Calculated properties

- TiAl3 (space group I4/mmm), Pd migration by the vacancy mechanism, on Al's site, paired with a vacancy of Al: PBEsol on r2SCAN geometries (remark: not checked against measurements; the host rearranges differently round the pair and the lone vacancy) E_b(solute–vacancy), with E_b > 0 for attraction 0.39 eV